Task: estimate the PET-OMat-S (machine-learned potential) result for an As_Sn center in hexagonal Sn3Y5 (space group P6_3/mcm) (substitution level 1/12).
Answer: substitution energy -0.67 eV

Q: What does RS-DDH give for tetragonal PbO (space group I4/m)?
A: The calculated widest gap near the Fermi level is 2.348 eV and the calculated gap between filled and empty levels is 2.348 eV.
In the lab, PbO (α, P4/nmm) shows a band gap of 1.96 eV (direct).

Task: estimate the r2SCAN+SOC result for a neutral Mg_Sn center (5-fold site) in tetragonal BiSn3Mg4Sr2 (space group P-4m2) (supercell of 30 atoms).
Answer: density of states within about 0.4 eV of the Fermi level 0.276 states/eV per atom

Task: estimate the HSE06 result for orthorhombic ZrSrSe3(010) (space group Pnma) (t_film = 3.9 Å).
Answer: electron affinity 4.20 eV

Task: estimate the HSE06 result for cubic InPd3 (space group Pm-3m).
Answer: density of states within about 0.2 eV of the Fermi level 0.498 states/eV per atom and mean Fermi velocity 5.004 10⁵ m/s

Q: What does PBEsol+SOC give for cubic V2U (space group Fd-3m)?
A: The density of states within about 0.4 eV of the Fermi level is 1.800 states/eV per atom.

Task: estimate the r²SCAN result for the (001) surface of TaPd2 (space group I4/mmm) (12.5 Å film).
Answer: surface energy 2.19 J/m²

Q: What does LDA give for a neutral Mo vacancy in Mo2Al (space group P-3m1) (27-atom cell)?
A: The density of states within about 0.4 eV of the Fermi level is 0.535 states/eV per atom.